Computed values

Task: estimate the WC result for fcc Ti.
Answer: density of states within about 0.2 eV of the Fermi energy 1.651 states/eV per atom and mean carrier speed at the Fermi energy 3.564 10⁵ m/s

Task: estimate the DFT-LDA result for orthorhombic FeSe (space group Cmme) (+1.5% biaxial strain in (001), no Poisson relaxation).
Answer: net magnetic moment μ 0.00 μB/atom

Q: What does PET-OMAD-S (machine-learned potential) give for ScTaInC (space group P63mc) (-0.8% biaxial strain in the (0001) plane)?
A: The strain-induced change in total energy is 1.639 meV per atom and the mean in-plane normal stress in the tension-positive convention is -2.059 GPa.

Q: What does rVV10 give for ordered Mg2Hf0.5Zr0.5O4 (space group C2/m)?
A: The electron effective mass m* is 1.17 m_0.

Task: estimate the r²SCAN result for PbSnCa4O8 (space group P2/m) (-3% biaxial strain parallel to (100)).
Answer: longest O–X distance (X = first-shell neighbor) 2.473 angstrom and ε⊥ (normal to the (100) plane) 1.825 %

Q: What does HSE give for ordered InBr0.25Cl0.25I0.5 (space group Cm) (at p = 1 GPa)?
A: The computed lowest direct bandgap is 1.251 eV.

Q: What does PBE+D3(BJ) give for AlInS3 (space group Cm)?
A: The hole effective mass (harmonic mean over directions) is 0.766 m_0.

Q: What does rSCAN give for ordered PbS0.5Te0.5 (space group P4/mmm)?
A: The V/N is 30.9 Å³ per atom.